First-principles data

Q: What does PET-OMAD-S (machine-learned potential) give for CsLiTeBrCl5 (#1)?
A: The bulk modulus is 12 GPa.

Q: What does PET-OMAD-S (machine-learned potential) give for Ta5W2 (#166)?
A: The bulk modulus is 200 GPa.

Task: estimate the optPBE-vdW result for In2Te2BrI (#8).
Answer: bulk modulus 12 GPa

Task: estimate the PET-OMat-S (machine-learned potential) result for BaZn4GeSi2 (#123).
Answer: bulk modulus 60 GPa